DFT results

Calculations on HgTl [No. 221] with r2SCAN yield an average Bader volume per Hg atom of 28.8 Å³ and an average Bader volume per Tl atom of 27.6 Å³.

Calculations on Ni3Ir [No. 12] with r2SCAN yield a ρλ along the worst axis of 12.6 ×10⁻¹⁶ Ω m² and a transport spin polarization of 13 %.

Calculations on SrFe12O19 [P63/mmc] with r2SCAN yield a Curie temperature of 752 K, a mean-field critical temperature of 1090 K, a Curie–Weiss temperature of -1280 K, a spin-wave exchange stiffness D of 557 meV Å² and a micromagnetic exchange constant of 13 pJ/m. As measured, SrFe12O19 (P63/mmc) has a Curie temperature of 450 °C (approximate).

Calculations on C28H20CoN8O12 [No. 5] with r2SCAN+rVV10 yield an E(VB) − E(VB−1) in the spin channel of the valence-band maximum of 0.15 eV and an energy distance to the opposite-spin VBM of 0.55 eV.